Calculated properties

formula  symmetry  functional  atomic volume [Å3/atom]
ordered Rb0.2Li0.8F  I-4, no. 82  r²SCAN0  11.7
Ag5Ca9Si4  P4/mmm, no. 123  r2SCAN  28.5
F6Na2Ru  P-31m, no. 162  r2SCAN  13.1
Fe7N2Ni  P4mm, no. 99  r2SCAN  10.7
F6MgNaY  P3, no. 143  r2SCAN  11.2
Mn3Ni6S4Se4  R3m, no. 160  PBE  15.8
B6CaNb2  P6/mmm, no. 191  PBE  9.8
BeHf5Te2  I4/mcm, no. 140  r²SCAN+rVV10  19.7